Computed values

Task: estimate the PBE+D3(BJ) result for PtSSe in P$\bar{6}$m2.
Answer: crystal density 9.054 g/cm3, avg. NN distance r$_{NN}$ 2.505 Å, unit-cell edge length a 3.486 Å, cell parameter along the c axis 10.67 Å and mean Pt-site bond distance (CN = 6) 2.505 Å

Q: What does PBE+D3(BJ) give for LiGaNCl in R3m?
A: The crystal density is 3.973 g/cm3, the avg. NN distance r$_{NN}$ is 2.125 Å, the unit-cell edge length a is 3.225 Å, the cell parameter along the c axis is 17.55 Å and the mean Ga-site bond distance (CN = 3) is 1.933 Å.

Q: What does DFT-PBEsol give for Sn$_{4}$TeS$_{3}$Se$_{4}$ in P3m1?
A: The cell volume per atom is 25.6 Å3/atom.

Task: estimate the PET-MAD-S 1.6 (machine-learned potential) result for SnSi$_{4}$C$_{3}$Ge$_{2}$ in R3m.
Answer: cell volume per atom 15.4 Å3/atom